| Crystal | Space group | Theory | Result | experimental value |
|---|---|---|---|---|
| trigonal Ba<sub>5</sub>Nb<sub>4</sub>O<sub>15</sub> | No. 164 | r²SCAN | optical dielectric constant 4.64 | - |
| rutile O<sub>2</sub>Ti | No. 136 | BEEF-vdW | C<sub>33</sub> 461 GPa; C<sub>44</sub> 115 GPa; C<sub>66</sub> 209 GPa | C33 484 GPa (rutile, single crystal, 293 K), C44 125 GPa (rutile, single crystal, 293 K), C66 194 GPa (rutile, single crystal, 293 K) |